crystal	space group	method	band gap E_g neglecting spin-orbit coupling (r2SCAN) [eV]
trigonal ScInGeBr6	P312	r2SCAN	2.28
monoclinic KSr2AcSe4	P2/m	r2SCAN	1.94
orthorhombic GaPSe4	P222	r2SCAN	1.87
tetragonal SnF4	I41/a	r2SCAN	4.37
hexagonal Cs2SnGe3O9	P63/m	r2SCAN	3.59
monoclinic K3TlCe2Se6	C2/m	r2SCAN	0.55
MgV2O6	C2/m	r2SCAN	2.97
YAu3F12	R-3c	r2SCAN	2.61